DFT results

When a lithium-for-calcium substitution (Li_{Ca}) in Ca2Sb2S5 [P21/c, monoclinic] (4e site at (0.11, 0.22, 0.31), most favorable growth conditions for the defect) is calculated with r2SCAN+rVV10 with HSE06 band edges, the formation energy (EF = Eg/2) is -0.11 eV. When a dysprosium-for-strontium substitution (Dy_{Sr}) in WSrBa2O6 [C2/m, monoclinic] (optimal growth conditions for forming the defect) is calculated with r2SCAN with HSE06 band edges (remark: further charges may be stable), the formation energy (EF = Eg/2) is -1.87 eV. We ran r2SCAN+rVV10 with HSE06 band edges on a sulfur-for-oxygen substitution (S_{O}) in BaSn2O4H2 [P21/m, monoclinic] (2e site (0.79, 0.25, 0.71), in equilibrium with the decomposition products of the host) (remark: further charges may be stable) and found that its formation energy (EF = Eg/2) is 0.78 eV. When the oxygen self-interstitial (O_{i}) in Ca3SiO [Imma, orthorhombic] (optimal growth conditions for forming the defect) is calculated with r2SCAN with HSE06 band edges (remark: further charges may be stable), the formation energy (EF = Eg/2) is 1.92 eV.